Calculated properties

With r2SCAN+D4, we obtain for C2H2NI in C2/m a formation energy from the elements of 0.04 eV/atom. Calculations on Ti2NbGa in F-43m with PBE yield a formation energy from the elements of -0.11 eV/atom. With HSE06, we obtain for Na2ZnSe2 in Ibam a formation energy from the elements of -1.06 eV/atom. Calculations on Li2NiCoO4 in P-1 with r2SCAN+U yield a formation energy from the elements of -1.60 eV/atom. Calculations on Li4(PO4)F in Cc with r2SCAN yield a formation energy from the elements of -2.69 eV/atom. Calculations on SrCd2TeO6 in Pc with r2SCAN+rVV10 yield a formation energy from the elements of -1.79 eV/atom. Calculations on Nb2As in P63/mmc with PBE yield a formation energy from the elements of -0.20 eV/atom. With r2SCAN+U, we obtain for Sr2CuMnO5 in Pmmm a formation energy from the elements of -2.28 eV/atom. With r2SCAN+rVV10, we obtain for NaF in I41md a formation energy from the elements of -2.88 eV/atom. In experiments on NaF (rock salt, Fm-3m), the formation enthalpy is -136 kcal/mol. With r2SCAN+rVV10, we obtain for NaLaHf2O6 in Imm2 a formation energy from the elements of -3.56 eV/atom. With r2SCAN, we obtain for HfWBe4C4 in P63/mmc a formation energy from the elements of -0.36 eV/atom. With r2SCAN, we obtain for RbMn2CuP2 in I4/mmm a formation energy from the elements of -0.51 eV/atom. Calculations on Eu2SiO4 in P21/m with PBE yield a formation energy from the elements of -2.90 eV/atom. Calculations on Li2Ba6Cd2S9 in P3m1 with PBEsol yield a formation energy from the elements of -1.64 eV/atom. Calculations on CaB2C2 in I4/mcm with r2SCAN yield a formation energy from the elements of -0.42 eV/atom. Calculations on Ca2Ni3O8 in C2/m with r2SCAN+U yield a formation energy from the elements of -1.59 eV/atom. Calculations on Cs2HgTe2 in I4/mmm (no spin) with PBE yield a formation energy from the elements of -0.80 eV/atom. With r2SCAN+rVV10, we obtain for Cs4CrSiP4 in P2/m a formation energy from the elements of -0.52 eV/atom. Calculations on SrLu2O4 in Fd-3m with r2SCAN yield a formation energy from the elements of -3.58 eV/atom. With r2SCAN, we obtain for wurtz-kesterite Ag2FeSiS4 a formation energy from the elements of -0.50 eV/atom. Calculations on HfTaRh2 in P4/mmm with PBE yield a formation energy from the elements of -0.59 eV/atom. With r2SCAN+rVV10, we obtain for Tl2ZnBr4 in P21 a formation energy from the elements of -1.00 eV/atom. With PBE, we obtain for Ta2WB2 in Cmmm a formation energy from the elements of -0.65 eV/atom. Calculations on ZrH3 in Pm-3n with r2SCAN yield a formation energy from the elements of -0.40 eV/atom.